First-principles data

crystal & symmetry & theory & formation energy [eV/atom] \\
\hline
ordered AgCl0.75Br0.25 & P4/mmm, No. 123 & PET-MAD-S 1.6 (machine-learned potential) & -0.48 \\
Sr2SbVO6 & P4/mmm, No. 123 & PBEsol & -2.45 \\
ordered Ba0.5Ca0.5HfO3 & Imm2, No. 44 & MACE-MPA-0 (machine-learned potential) & -3.50 \\
ordered Hf0.2Ti0.8N & R-3m, No. 166 & PBEsol & -1.94 \\
PtSTe & P63mc & PBE+D3(BJ) & -0.03 \\
YAgSeTe & R3m, No. 160 & PET-OMat-S+D3(BJ) (machine-learned potential) & -1.02 \\
MgHgTe2 & P3m1 & PBEsol & -0.47 \\
In3As2Sb & P3m1, No. 156 & MACE-MPA-0 (machine-learned potential) & -0.18 \\